formula & space group & system & method & remark & result \\
\hline
BaHgI$_{4}$ & I4$_{1}$/amd & - & r²SCAN+rVV10 & - & electric field gradient V$_{zz}$ at Hg -9.27 ×10²¹ V/m²; (V$_{xx}$ − V$_{yy}$)/V$_{zz}$ at the Hg site 0.00 \\
Ir$_{2}$ZrIn & I4/mmm & - & r2SCAN meta-GGA & - & mean Bader atomic volume of zirconium 12.1 Å^3 \\
FeCo$_{5}$ & Cmmm & - & r²SCAN+SOC & - & orbital moment μ$_{L}$ of Fe for spins parallel to the a axis 0.060 μB; m$_{orb}$(Fe) for M ∥ c 0.058 μB \\
ScInTe$_{3}$ & Cmc2$_{1}$ & In self-interstitial & HSE06 hybrid DFT & further charges may be stable & (3+/2+) triple donor level above the valence band 0.03 eV; (3+/2+) triple donor level below the conduction band 1.13 eV; (2+/1+) double donor level above the valence band 0.23 eV; (2+/1+) double donor level below the conduction band 0.93 eV \\
ordered BeTe$_{0.75}$Se$_{0.25}$ & P-4m2 & Te self-interstitial & r²SCAN with HSE06 band edges & - & (0/2-) transition level above the valence band 2.13 eV; (0/2-) transition level below the conduction band 0.49 eV \\
La$_{3}$AuO$_{6}$ & P2/m & temp. 300 K & r2SCAN meta-GGA & - & lattice thermal conductivity along the a axis within a single 100 nm grain 2.5 W/(m K); lattice thermal conductivity along the b axis within a single 100 nm grain 2.9 W/(m K); intragranular κ$_{lat}$ along the c axis (grain size 100 nm) 1.7 W/(m K) \\
IrMoSe4 & P1 & - & r²SCAN+rVV10 & - & bulk/shear modulus ratio 1.84; longitudinal sound velocity 3.25 km/s; sound velocity v$_{T}$ (shear mode) 1.82 km/s; average sound velocity 2.03 km/s; θ$_{D}$ 217 K; minimum lattice contribution to the thermal conductivity 0.50 W/(m K) \\
ZrOTe & P4/nmm & Te self-interstitial, defect formation energy minimized over growth conditions & r²SCAN+rVV10 with HSE06 band edges & - & formation energy in the +2 charge state with the Fermi level at the valence band maximum -0.06 eV \\
Sr$_{2}$ZnRhO$_{5}$ & Cmc2$_{1}$ & - & r²SCAN shifted to the HSE06 gap & - & optical constant n at 589 nm 1.71 \\
RbAuNpSe$_{3}$ & Cmcm & - & r²SCAN+rVV10 & - & Au quadrupolar coupling constant C$_{Q}$ (absolute value) 133 MHz; maximum gold nuclear quadrupole resonance (NQR) frequency 66.4 MHz \\
monoclinic MnH2Cl2 & C2/m & - & r²SCAN+SOC & - & Mn orbital moment for magnetization along the b axis 0.004 μB; orbital moment μ$_{L}$ of Mn for spins parallel to the a axis 0.004 μB \\
BiScRuO6 & P-31c & - & r2SCAN meta-GGA & - & spin-wave stiffness 386 meV Å²; exchange stiffness parameter 3.0 pJ/m \\
AgTaWO6 & R3 & - & r2SCAN meta-GGA & - & polaron-renormalized hole effective mass 8.6 m_0 \\
IrAt3 & C2/m & 193Ir Mössbauer spectrum & r²SCAN+rVV10 & - & Mössbauer quadrupole splitting of iridium 0.58 mm/s; electric field gradient V$_{zz}$ at Ir 3.75 ×10²¹ V/m²; (V$_{xx}$ − V$_{yy}$)/V$_{zz}$ at the Ir site 0.08 \\
monoclinic AuLa4Te2Se & P2/m & Mössbauer hyperfine parameters of 197Au & r²SCAN+rVV10 & - & Mössbauer quadrupole splitting of gold -3.14 mm/s; electric field gradient V$_{zz}$ at Au -27.0 ×10²¹ V/m²; (V$_{xx}$ − V$_{yy}$)/V$_{zz}$ at the Au site 0.77 \\
CaLaIr & Pnma & iridium-193 Mössbauer spectra & r2SCAN meta-GGA & - & Mössbauer quadrupole splitting of iridium -5.74 mm/s; electric field gradient V$_{zz}$ at Ir -37.2 ×10²¹ V/m²; (V$_{xx}$ − V$_{yy}$)/V$_{zz}$ at the Ir site 0.01 \\